DFT results

The Nb_Cr defect in A15 trichromium silicide (with 16.7% niobium) was studied in DFT-PBE, where its average DOS within approximately ±0.4 eV of the Fermi level equals 0.686 states/eV per atom.

Within DFT-PBE, W2MoN3 in Pmn21 is found to have an average DOS within approximately ±0.4 eV of the Fermi level of 0.544 states/eV per atom.

Bi2TiAlO6 in No. 107 was studied in DFT-PBE, where its average DOS within approximately ±0.4 eV of the Fermi level equals 0.244 states/eV per atom, its spin polarization near EF equals 36.07 % and its largest local magnetic moment (spin contribution) equals 0.385 μ_B.

The neutral Va_Si defect in Li15Si4 in No. 220 (supercell size: 38 atoms) was studied in DFT-PBEsol (remark: doubtful), where its average DOS within approximately ±0.4 eV of the Fermi level equals 0.193 states/eV per atom.

Ni substituting for Si in Ti3Co3GeSi2 in P31m (1 in 6) was studied in TPSS (remark: doubtful: the average over energy may be far from the value at the Fermi level itself, and can even change the other way), where its average DOS within approximately ±0.4 eV of the Fermi level equals 0.743 states/eV per atom.

L12 PtAu3 was studied in DFT-r2SCAN (remark: doubtful), where its average DOS within approximately ±0.4 eV of the Fermi level equals 0.413 states/eV per atom.

Within DFT-PBEsol, SrCaRu2O6 in No. 121 is found to have an average DOS within approximately ±0.4 eV of the Fermi level of 0.591 states/eV per atom, a spin polarization near EF of -19.20 % and a largest local magnetic moment (spin contribution) of 0.817 μ_B.

Within PW91, ordered NbAs0.5P0.5 in No. 44 is found to have an average DOS within approximately ±0.4 eV of the Fermi level of 0.288 states/eV per atom.

The neutral Va_Al defect (next to 6 Al and 4 Ni) in Rh2Ni3Al10 in No. 123 (supercell size: 30 atoms) was studied in DFT-PBE, where its average DOS within approximately ±0.4 eV of the Fermi level equals 0.411 states/eV per atom.

Within DFT-PBE, Li4Sr in P63/mmc is found to have an average DOS within approximately ±0.4 eV of the Fermi level of 0.638 states/eV per atom.

Within DFT-PBEsol, ordered Si0.5Ge0.25Sn0.25 in No. 160 is found to have an average DOS within approximately ±0.4 eV of the Fermi level of 0.091 states/eV per atom.

Co5Pt4Pd in P4/mmm was studied in WC, where its average DOS within approximately ±0.4 eV of the Fermi level equals 1.184 states/eV per atom, its spin polarization near EF equals -58.61 % and its largest local magnetic moment (spin contribution) equals 1.848 μ_B.

Within SCAN, the neutral Va_Ti defect in ordered Hf0.5Ti0.5B2 in No. 191 (supercell size: 24 atoms) is found to have an average DOS within approximately ±0.4 eV of the Fermi level of 0.162 states/eV per atom.

Within DFT-PBE, ordered ScAl1.5Ga0.5 in No. 166 is found to have an average DOS within approximately ±0.4 eV of the Fermi level of 0.523 states/eV per atom.

The Sn_Al defect (11-fold site) in Ti2NbAl3 in No. 164 (site fraction 1/18) was studied in DFT-PBEsol, where its average DOS within approximately ±0.4 eV of the Fermi level equals 0.662 states/eV per atom.

ordered InTe0.5Se0.5 in No. 123 was studied in DFT-r2SCAN, where its average DOS within approximately ±0.4 eV of the Fermi level equals 0.417 states/eV per atom.